Computed values

Compound, Case, Method, Remark, E(TS) − E(adsorbed reactants) [eV], Energy of the activated complex with the isolated reactants taken as zero [eV], Overall barrier Eb (biggest climb from any state to a downstream state in the energy diagram) [eV]
bare (0001) face of low quartz (SiO₂) terminated by siloxane groups, "reaction GaMe3 → GaMe2* + Me* (dissociative adsorption), 1.44 nm² surface cell", HSE06-D3(BJ)//r²SCAN+rVV10, r2SCAN+rVV10 missed its lab check on barriers; may be largely strain, 3.04, 2.48, 3.04